Calculated properties

crystal, symmetry, system, theory, remark, result
Nb3SBr7, P3m1, "oxygen on the bromine site (O_Br), 3d position, fractional coordinates 0.83, 0.17, 0.73", r2SCAN+rVV10 with HSE06 band edges, -, ε(+/0) − Ev 0.38 eV; Ec − ε(+/0) 1.23 eV; ε(0/-) − Ev 1.22 eV; Ec − ε(0/-) 0.39 eV
zinc-blende SiGe, F-43m, "Ge vacancy, an ordered alloy", HSE06, v_Ge(-1) can rearrange into a lower defect; v_Ge(-2) can rearrange into a lower defect, ε(-/2-) − Ev 0.81 eV; Ec − ε(-/2-) 0.28 eV